## zinc blende BP in F4̄3m, Pᵢ, in the growth that favours it most
r²SCAN with HSE06 band edges results
formation energy with the Fermi level at midgap: 7.77 eV

## CuFSSr in P4/nmm, Mg_Cu, in the growth that favours it most
r²SCAN with HSE06 band edges results
formation energy with the Fermi level at midgap: 1.91 eV